First-principles data

Within r2SCAN meta-GGA, URuB4 (Cmmm) is found to have a lattice parameter a of 7.290 angstrom, a lattice parameter b of 9.367 angstrom, a lattice constant c of 3.516 angstrom, a ρ of 10.58 g/cc, a mean nearest-neighbour distance of 1.972 angstrom and a smallest first-neighbour distance of uranium of 2.618 angstrom.